crystal, symmetry, system, functional, result, observed
Pt2B, Pnnm, -, r²SCAN, shear modulus 63 GPa; Young's modulus 173 GPa, -
Cs2MgGeTe2Se2, "C2, No. 5", -, HSE06+D3, volume 35.8 Å³/atom, -
Rb3Ga13As10, "Pm-3, No. 200", -, HSE, theoretical band gap 0.22 eV, -
Na2NiSnO4, "P2/c, No. 13", -, r2SCAN+U, largest atomic moment 1.70 μB; magnetisation 0.00 T; lead of parallel spins over the best other order -2 meV per magnetic atom, -
SrHfO3, "Pnma, No. 62", -, r²SCAN, density 7.64 g/cm³; energy above competing phases -49 meV/atom; cohesive energy 6.99 eV/atom, density 7.6 g/cm³ (orthorhombic perovskite)
Mn4AlSi3N8, "P1, No. 1", "neutral missing N atom (v_N), at the N-rich extreme", r²SCAN, defect formation energy 2.55 eV, -
Y4In2Se7, "C2/m, No. 12", -, r2SCAN+rVV10, density 5.15 g/cm³; energy above competing phases 20 meV/atom; cohesive energy 4.96 eV/atom, -
FeV2N3, "P-6m2, No. 187", neutral missing N atom (Va_N), r²SCAN, change of the net moment by a vacancy 0.00 μB, -
LiUO3Br, "Imma, No. 74", -, HSE, theoretical least direct gap 3.00 eV, -
NaAg2Mg2Ga3S8, "P2, No. 3", (110) surface plane, r²SCAN, surface energy 0.55 J/m2, -
SrCuIn, "Pnma, No. 62", (101) surface plane, r²SCAN, adsorption energy of whole NH3 in r2SCAN -0.71 eV, -
GaSiCN, "P3m1, No. 156", (11-20) surface plane, r²SCAN, surface energy 2.34 J/m2, -
CaSc2Se4, "R-3m, No. 166", -, HSE06+D3, energy of formation -2.02 eV/atom, -
NiCu4C4, "P-3m1, No. 164", (0001) surface plane, r²SCAN, work function 4.31 eV, -
Zn5AlV5O17(CO4), "P1, No. 1", -, r2SCANh, theoretical band gap 2.56 eV, -
Ti4Co7Si4, "C2/c, No. 15", -, r²SCAN, energy of formation -0.68 eV/atom, -
La2Ni3PdSb4, "P-4m2, No. 115", -, r²SCAN, energy of formation -0.73 eV/atom, -
Hf5Pd25Te8, I4/m, (001) surface, r²SCAN, work function 4.65 eV, -
Cs3Ta2As4O12Cl, "R-3m, No. 166", -, r²SCAN, volume 19.6 Å³/atom, -
H8Si9C4O15F6, "P1, No. 1", -, r²SCAN, energy of formation -2.27 eV/atom, -
antifluorite Rb2Te, Fm-3m, -, HSE, theoretical band gap 2.70 eV, Rb2Te (phase not stated): band gap 3.3 eV
ZrSb2O7, C2/c, -, r²SCAN, density 6.23 g/cm³; energy above competing phases 32 meV/atom; cohesive energy 5.15 eV/atom, -
BaSc4Ru4, I4/mmm, -, r²SCAN, net moment 0.00 μB/atom, -
Cu2InS3, "Cc, No. 9", -, r²SCAN, density 4.72 g/cm³; energy above competing phases -4 meV/atom; cohesive energy 3.71 eV/atom; states at Fermi level 0.49 per eV per atom, -